Mg5Au4 [No. 193] by r²SCAN → ε2^inter(0.5 eV) 108, ε2^inter(0.75 eV) 80, ε2^inter(1 eV) 69, ε2^inter(1.25 eV) 44, ε2^inter(1.5 eV) 24, ε2^inter(2 eV) 12
ScMg14In [No. 123] by r²SCAN → ε2^inter(0.5 eV) 166, ε2^inter(0.75 eV) 96, ε2^inter(1 eV) 52, ε2^inter(1.25 eV) 34, ε2^inter(1.5 eV) 24, ε2^inter(2 eV) 11
Ba3Pd2Zn4 [C2/m] by r²SCAN → ε2^inter(3 eV) 7.6, ε2^inter(5 eV) 3.3
V2Ni9Ag [P4/mmm] by r²SCAN → ε2^inter(3 eV) 15, ε2^inter(5 eV) 6.1
Sc2AuZn [No. 225] by r²SCAN → ε2^inter(3 eV) 9.7, ε2^inter(5 eV) 7.0
AcTiAsO2 [No. 63] by r²SCAN → ε2^inter(0.5 eV) 12, ε2^inter(0.75 eV) 12, ε2^inter(1 eV) 8.4, ε2^inter(1.25 eV) 6.5, ε2^inter(1.5 eV) 5.9, ε2^inter(2 eV) 6.1
Sr2Pt4ZnAl3 [No. 115] by r²SCAN → ε2^inter(0.5 eV) 62, ε2^inter(0.75 eV) 54, ε2^inter(1 eV) 37, ε2^inter(1.25 eV) 26, ε2^inter(1.5 eV) 19, ε2^inter(2 eV) 15
Nb3MoIr4 [No. 47] by r²SCAN → ε2^inter(0.5 eV) 57, ε2^inter(0.75 eV) 37, ε2^inter(1 eV) 30, ε2^inter(1.25 eV) 22, ε2^inter(1.5 eV) 20, ε2^inter(2 eV) 27
La5RuPt2 [C2/m] by r²SCAN → ε2^inter(3 eV) 11, ε2^inter(5 eV) 6.1
Y4Ni3Ru [No. 123] by r²SCAN → ε2^inter(0.5 eV) 61, ε2^inter(0.75 eV) 43, ε2^inter(1 eV) 33, ε2^inter(1.25 eV) 22, ε2^inter(1.5 eV) 15, ε2^inter(2 eV) 12
Ag6AlSn [No. 123] by r²SCAN → ε2^inter(3 eV) 7.4, ε2^inter(5 eV) 4.6
CuAgZn [No. 44] by r²SCAN → ε2^inter(3 eV) 4.3, ε2^inter(5 eV) 4.0
ZrZn5 [P6/mmm] by r²SCAN → ε2^inter(0.5 eV) 49, ε2^inter(0.75 eV) 36, ε2^inter(1 eV) 30, ε2^inter(1.25 eV) 26, ε2^inter(1.5 eV) 23, ε2^inter(2 eV) 23
Hf2ZnN [R-3m] by r²SCAN → ε2^inter(3 eV) 9.9, ε2^inter(5 eV) 5.8
Zr2V3Mo [No. 166] by r²SCAN → ε2^inter(0.5 eV) 87, ε2^inter(0.75 eV) 59, ε2^inter(1 eV) 45, ε2^inter(1.25 eV) 39, ε2^inter(1.5 eV) 37, ε2^inter(2 eV) 37
ZrNiH3 [No. 63] by r²SCAN → ε2^inter(3 eV) 11, ε2^inter(5 eV) 8.5
BaPdZnSi2 [I-4m2] by r²SCAN → ε2^inter(0.5 eV) 36, ε2^inter(0.75 eV) 24, ε2^inter(1 eV) 14, ε2^inter(1.25 eV) 10, ε2^inter(1.5 eV) 8.4, ε2^inter(2 eV) 13
MgAgAl4 [No. 12] by r²SCAN → ε2^inter(3 eV) 9.7, ε2^inter(5 eV) 1.9
Pa5Zr [C2/m] by r²SCAN → ε2^inter(0.5 eV) 209, ε2^inter(0.75 eV) 120, ε2^inter(1 eV) 91, ε2^inter(1.25 eV) 72, ε2^inter(1.5 eV) 54, ε2^inter(2 eV) 32
Y2CoSn6 [Cmmm] by r²SCAN → ε2^inter(3 eV) 18, ε2^inter(5 eV) 8.0
Ba2Pd2Pt [Immm] by r²SCAN → ε2^inter(0.5 eV) 42, ε2^inter(0.75 eV) 30, ε2^inter(1 eV) 24, ε2^inter(1.25 eV) 18, ε2^inter(1.5 eV) 14, ε2^inter(2 eV) 12
CaLaPt8Ga2 [No. 191] by r²SCAN → ε2^inter(0.5 eV) 47, ε2^inter(0.75 eV) 39, ε2^inter(1 eV) 36, ε2^inter(1.25 eV) 51, ε2^inter(1.5 eV) 42, ε2^inter(2 eV) 20
Sr2IrZn [No. 38] by r²SCAN → ε2^inter(3 eV) 9.0, ε2^inter(5 eV) 3.0
ScCoBN [No. 129] by r²SCAN → ε2^inter(3 eV) 11, ε2^inter(5 eV) 9.2
LaY2Mg [No. 123] by r²SCAN → ε2^inter(3 eV) 8.2, ε2^inter(5 eV) 3.5
Mg6IrPd5 [No. 65] by r²SCAN → ε2^inter(0.5 eV) 70, ε2^inter(0.75 eV) 34, ε2^inter(1 eV) 22, ε2^inter(1.25 eV) 17, ε2^inter(1.5 eV) 15, ε2^inter(2 eV) 14
YScHf [No. 63] by r²SCAN → ε2^inter(3 eV) 12, ε2^inter(5 eV) 5.3
Ge2AsTe3 [No. 71] by r²SCAN+rVV10 → ε2^inter(0.5 eV) 63, ε2^inter(0.75 eV) 99, ε2^inter(1 eV) 147, ε2^inter(1.25 eV) 83, ε2^inter(1.5 eV) 54, ε2^inter(2 eV) 25
MgCuAl [Amm2] by r²SCAN → ε2^inter(0.5 eV) 130, ε2^inter(0.75 eV) 106, ε2^inter(1 eV) 71, ε2^inter(1.25 eV) 59, ε2^inter(1.5 eV) 41, ε2^inter(2 eV) 29
ScHf2NbC4 [No. 10] by r²SCAN → ε2^inter(3 eV) 13, ε2^inter(5 eV) 10
NbZn2Ga [P4/mmm] by r²SCAN → ε2^inter(3 eV) 14, ε2^inter(5 eV) 15
La3Ni2Cu9 [No. 71] by r²SCAN → ε2^inter(0.5 eV) 85, ε2^inter(0.75 eV) 54, ε2^inter(1 eV) 42, ε2^inter(1.25 eV) 30, ε2^inter(1.5 eV) 23, ε2^inter(2 eV) 16